crystal; system; theory; remark; result
densified non-crystalline SiO2; one Ar atom; transition-state theory on rev-vdW-DF2 on r²SCAN+rVV10 geometries; "not checked against measurements; the glass is a bond-switching model; uncertain by an order of magnitude or more; a real film may be far more permeable"; "log10 of the permeability in mol/(m s Pa) (dilute gas, 25 °C, median over 5 cells) -53.4; log10 of the permeability in mol/(m s Pa) (dilute gas, 200 °C, median over 5 cells) -38.9; log10 of the permeability in mol/(m s Pa) (dilute gas, 400 °C, median over 5 cells) -31.6; log10 of the permeability in mol/(m s Pa) (dilute gas, 900 °C, median over 5 cells) -24.2"
hydrogenated amorphous carbon with 36 atomic percent hydrogen (simulated as C96H54); one NH3 molecule, at the bottleneck of a single glass model, 17-ring of C atoms, centered 1.54 Å from the nearest atom of the undeformed glass, closest gas–glass pair H–H at 1.67 Å; transition-state theory on r²SCAN+rVV10; "not checked against measurements; the glass is a bond-switching model; for the intact gas, which may also react with the glass; uncertain by an order of magnitude or more; a real film may be far more permeable"; "log10 of the permeability in mol/(m s Pa) (that cell's, dilute gas, 200 °C) -36.0; log10 of the permeability in mol/(m s Pa) (that cell's, dilute gas, 400 °C) -29.9"
CH2-bridged OSG (SiCOH) with CH2 at 25% of the bridging sites (modeled as Si32C16O48H32); one NH3 molecule, at the bottleneck of one cell, ring of 8 Si, 3 C and 5 O atoms, centered 2.3 Å from the nearest atom of the unperturbed glass, shortest contact H–H 1.88 Å; transition-state theory on r²SCAN+rVV10; "not checked against measurements; the glass is a bond-switching model; uncertain by an order of magnitude or more; a real film may be far more permeable"; "log10 of the permeability in mol/(m s Pa) (that cell's, dilute gas, 200 °C) -17.3; log10 of the permeability in mol/(m s Pa) (that cell's, dilute gas, 400 °C) -16.5"
Si27C18O45H54 model of porous organosilicate glass (SiCOH) with two methyls for every three silicon atoms; one Ar atom, single-cell bottleneck, center-to-nearest-atom distance 2.52 Å in the pristine glass, closest approach 2.83 Å between Ar and H; transition-state theory on r²SCAN+rVV10; "not checked against measurements; the glass is a bond-switching model; may be far too high, as there is hardly a barrier; uncertain by an order of magnitude or more; a real film may be far more permeable"; "log10 of the permeability in mol/(m s Pa) (that cell's, dilute gas, 25 °C) -11.8; log10 of the permeability in mol/(m s Pa) (that cell's, dilute gas, 200 °C) -12.3; log10 of the permeability in mol/(m s Pa) (that cell's, dilute gas, 400 °C) -12.5"
amorphous SiBCN with 8% H (modelled as Si28B24N54C8H10); one Kr atom; transition-state theory on rev-vdW-DF2 on r²SCAN+rVV10 geometries; "not checked against measurements; the glass is a bond-switching model; may hold only below about 10^5 Pa; uncertain by an order of magnitude or more; a real film may be far more permeable"; log10 of the permeability in mol/(m s Pa) (dilute gas, 25 °C, median over 5 cells) -53.5
PSG with a 1:8 P:Si atomic ratio (modeled as Si32P4O74); one H2 molecule; transition-state theory on r²SCAN on r²SCAN+rVV10 geometries; "not checked against measurements; the glass is a bond-switching model; uncertain by an order of magnitude or more; a real film may be far more permeable"; "log10 of the permeability in mol/(m s Pa) (dilute gas, 25 °C, median over 5 cells) -22.2; log10 of the permeability in mol/(m s Pa) (dilute gas, 200 °C, median over 5 cells) -18.9; log10 of the permeability in mol/(m s Pa) (dilute gas, 400 °C, median over 5 cells) -17.1; log10 of the permeability in mol/(m s Pa) (dilute gas, 900 °C, median over 5 cells) -15.3"